DFT results

At the r²SCAN+rVV10 level, scheelite HoAsO<sub>4</sub> shows a shear modulus of 84 GPa and a Young's modulus of 218 GPa.
According to r²SCAN+DMFT at 600 K with no U on the anions, paramagnetic, at long wavelengths, MgNi<sub>4</sub>O<sub>8</sub> [No. 166] (double counting: following, bands: r2scan, kelvin: 600, wavelength: 633) has a long-wave refractive index by DMFT of 3.05.
According to Boltzmann equation in r²SCAN+U, MnGa<sub>2</sub>O<sub>4</sub> [No. 74] (remark: without scattering by spins) has a ratio of the best direction's lattice thermal conductivity to the worst's at 300 K by the Boltzmann equation in r2SCAN+U of 1.08, a lattice thermal conductivity in its worst direction at 300 K by the Boltzmann equation in r2SCAN+U of 15.97 W/(m K), a mean lattice thermal conductivity at 300 K by the Boltzmann equation in r2SCAN+U of 16.62 W/(m K) and a mean lattice thermal conductivity in r2SCAN+U at 300 K in grains of 50 nm of 6.4 W/(m K).
At the r²SCAN level, TiO(SO<sub>4</sub>) [No. 15] shows a net moment of 0.00 μB per atom.
According to first-order quasi-harmonic phonons in HSE06 (with r²SCAN's k-mesh correction), AlSiCN [No. 26] has a volume at 300 K with vibrations by HSE06 of 10.47 Å³ per atom and a share of the positive part of the expansion at 300 K that modes with a negative Grüneisen parameter cancel, by HSE06 of 0.00 %.
At the r²SCAN level, the (331) surface of Cd4OSe3 [P-43m] shows a surface energy of 0.45 J/m².
At the G₀W₀@r²SCAN, with spin-orbit coupling where it matters, at 300 K level, kesterite Ag2ZnGeS4 [I-4] shows a density-of-states mass of the holes by G0W0 of 1.06 mₑ.
At the r²SCAN level, Ti<sub>4</sub>ZnGa<sub>5</sub> [No. 83] shows an energy of formation of -0.47 eV per atom.